DFT results

Task: estimate the HSE06 ΔSCF on r2SCAN+rVV10 geometries result for a Cl atom (in Cl5Mo; bonded to Mo; accepting an H bond from O; one of 5 alike) of reacted MoCl5 (turned into Cl5HMoO (with OH from the slab, with no bond to the surface)) on hydroxyl-terminated α-Al2O3(0001) at a bridging OH coverage of 15.3 nm⁻² (adsorbed at a surface density of 0.73 × 10¹⁴ per cm²) (remark: its lab check passed, but had no case like this; other products may be lower).
Answer: Cl 2p3/2 binding energy (referenced to the vacuum level of the adsorbate-free surface, calibrated to one measured line) 202.62 eV

Q: What does r2SCAN+rVV10 give for zinc blende GaN with Zn on 16.7% of the cation sites and Ge on 16.7% of the cation sites (stress-free, one quasi-random Ga32Zn8Ge8N48 cell) (remark: not checked against measurements)?
A: The total energy relative to the wurtzite structure is -11.8 meV per formula unit.

Task: estimate the r2SCAN+rVV10 result for AsGaIn≡As• near Al2O3 on As-terminated In0.5Ga0.5As(001) (1.4 Å into the In0.5Ga0.5As from interface 2, the lower As-terminated (001) face of In0.5Ga0.5As against Al2O3, total charge 0, reaction: among the atoms of As• + H2S, a step that forms As-S) (remark: one path at one site in one model; not checked against measurements).
Answer: EFS − E(DB⁰) − E(H2S, gas) -0.85 eV

Task: estimate the harmonic transition-state theory on optB88-vdW//rev-vdW-DF2 result for N2O* → NO* + N* on Mo(110) already carrying 1.8 × 10¹⁴ CH2CHCHCH2/cm² (supercell area of 1.12 nm²) (remark: the same calculation in rev-vdW-DF2 missed its lab check on clean surfaces' barriers; the layer has a lower arrangement that the search missed; the layer rearranges into a higher form than its reference, and a lower one may exist).
Answer: log10 of the unblocked reaction probability per gas-surface encounter at 300 °C (no blocking by the layer) 0.0

Task: estimate the optB86b-vdW on r2SCAN geometries result for ruthenium diffusion by exchange with a vacancy in tantalum diboride (#191) (substitutional on the Ta site, paired with V_Ta) (remark: not checked against measurements).
Answer: Eb(solute–vacancy), with Eb > 0 for attraction -0.03 eV

Task: estimate the r²SCAN result for an O atom (bonded to 1 In and 2 Ga; 2.95 Å from the defect) at an O vacancy holding two H (charge +2; as one H on metal and a hydroxyl; the missing O was bonded to 3 Ga; nearest metals Ga at 1.9 Å, Ga at 2.0 Å, Ga at 2.4 Å, In at 3.3 Å and Ga at 3.3 Å) in amorphous In-Ga mixed oxide with a molar In-to-Ga ratio of 1:1 (remark: such values missed their lab check; a learned potential made the glass).
Answer: ¹⁷O quadrupolar coupling constant C_Q 5.66 MHz and electric-field-gradient (EFG) asymmetry η 0.30

Q: What does RPBE on rescaled rev-vdW-DF2 geometries give for substitutional In at the Mo site 0.1 Å below the Mo/Si-terminated (110) surface of tetragonal MoSi2 (optimized geometry has In off its nominal site) (remark: the same calculation in rev-vdW-DF2 missed its lab check on pure metals)?
A: The formation energy of substitutional In at the Mo site relative to InH3(g) − 3/2 H2(g) and Mo(s) is -0.25 eV and the E_seg (vs. equivalent site 4.6 Å deep, negative when this site is preferred) is -3.66 eV.

Task: estimate the HSE06 result for the Nb(Hf)–Y(Hf) center in baddeleyite-type hafnium(IV) oxide (charge -1, spin 1/2, about C1 symmetry, nucleus: Hf with 7 O at 2.06 to 2.25 Å, 3.44 Å from the atom with the most spin) (remark: hardly checked against measurements for such a metal; the isotropic part lacks core polarization).
Answer: ¹⁷⁷Hf Fermi contact hyperfine interaction 7.76 MHz and ¹⁷⁷Hf anisotropic hyperfine parameter b (A∥ = a + 2b) -0.18 MHz